Q: What does DFT-r2SCAN give for a Zn atom (bonded to 4 O; 3.71 Å from the defect) at interstitial H (charge -1; as a hydroxyl; nearest metals Zn at 2.5 Å, Zn at 2.5 Å, Zn at 2.7 Å, Zn at 3.2 Å and Zn at 3.6 Å) in a-InGaZnO4 at a low density of 5.53 g/cm³ (remark: not checked against measurements; a learned potential made the glass; it may ionize in a larger cell; metals trap two of the electrons, and in HSE06 such forms are almost never as stable as charge +1; includes a lasting rearrangement of the glass; without the cell's charged background, about 0.2 eV higher per unit of positive charge; with the core hole its sign may differ)?
A: The initial-state chemical shift of the Zn 1s binding energy from its mean in the defect-free film is -0.28 eV and the initial-state ΔBE(Zn 1s) vs. the same atom without the defect is -0.23 eV.